Calculated properties

Crystal  System  Theory  Remark  Result
interstitial H atom near the interface of a SiO2 layer on Si(111)  host a-SiO2, depth from interface 1: 3.4 Å, bonded neighbors: 1 O at q = +1, 1 Si at q = -1  HSE06  one site in one model; its rebonding leaves an atom further out short of a bond; the H stays a proton, with its electrons on the stack's own atoms; this method missed its lab check  isotropic 29Si hyperfine parameter at the most spin-polarized atom in charge state 0 -236.0 MHz
Te on Si's site near the interface of pseudomorphic Si0.75Ge0.25 on Si(001)  2.0 Å from interface 1 into the Si, bonded to 4 Si atoms  HSE06  one site in one model; this method missed its lab check  isotropic 29Si hyperfine parameter at the most spin-polarized atom in charge state +1 -30.5 MHz
V_O–H complex near the m-HfO2(001)/a-SiO2 interface  interface 1, 0.7 Å deep in the monoclinic HfO2  HSE06  one site in one model; its rebonding leaves an atom further out short of a bond; this method missed its lab check  isotropic 29Si hyperfine parameter at the most spin-polarized atom in charge state 0 -1265.1 MHz
V_C near the interface of SiO2 on the 4H polytype of SiC, (1-100) face  depth 0.2 Å on the 4H-SiC side of interface 2, 1O+3Si coordination  HSE06  one site in one model; the defect moves or rebonds away from this site; this method missed its lab check  isotropic 29Si hyperfine parameter at the most spin-polarized atom in charge state -1 -76.9 MHz
O vacancy with added 2 H near the interface of SiO2 on Si0.5Ge0.5(001) strained to Si  0.3 Å from interface 1 on the Si0.5Ge0.5 side  HSE06  one site in one model; this method missed its lab check  isotropic 29Si hyperfine parameter at the most spin-polarized atom in charge state +1 -450.9 MHz
near-interfacial P_Si defect with H incorporated in HfO2-on-Si(001)  depth 3.1 Å in the Si, upper (001) face against HfO2, interface 1  HSE06  one site in one model; its depth differs with its charge; this method missed its lab check  isotropic 29Si hyperfine parameter at the most spin-polarized atom in charge state +1 -431.0 MHz
Si vacancy near the Si3N4/Si(111) interface  7.0 Å from interface 1 into the Si, bonded to 4 Si atoms  HSE06  one site in one model; this method missed its lab check  isotropic 29Si hyperfine parameter at the most spin-polarized atom in charge state +1 -185.4 MHz
a Ga dangling bond (backed by three N) with Mg in place of the Ga near the interface of Si3N4 on the polar faces of GaN  0.6 Å into the GaN from interface 1, the Ga face, (0001), of GaN against Si3N4  HSE06  one site in one model; this method missed its lab check  isotropic 29Si hyperfine parameter at the most spin-polarized atom in charge state -1 -630.3 MHz